La2CuGa4Al3 in C222, Si substituting for Ga (site 2 of 3), 1 in 12; DFT-LDA; density of states within about 0.4 eV of the Fermi energy 0.317 states/eV per atom
Pt2Co3Ru3Al8 in #139; DFT (r2SCAN); volumetric mass density 8.825 g/cm³; mean nearest-neighbour (NN) spacing 2.516 angstrom; lattice parameter along the a axis 4.178 angstrom; c 23.42 angstrom; mean bond length at the Co site for 8-fold coordination 2.523 angstrom; mean bond length at the Ru site for 8-fold coordination 2.523 angstrom